Co2PBr in P-6m2 by DFT-PBE (remark: doubtful) -> DOS within ~0.4 eV of EF 0.648 states/eV per atom